Simulation summary

crystal  case  method  remark  smallest bond length d(Hf–O) [Å]  longest Hf–O bond length [Å]  surface–adsorbate Hf–I bond length [Å]
amorphous HfO2 with 6.7 OH per nm²  surface Hf atom (bonded to 6 O, and to I of the adsorbate; 3.1 Å below the adsorbate-free surface's top heavy atom) beside intact adsorbed TiI4, coverage 0.84 per nm²  r2SCAN+rVV10  one small patch, and a learned potential made the glass  2.03  2.22  3.31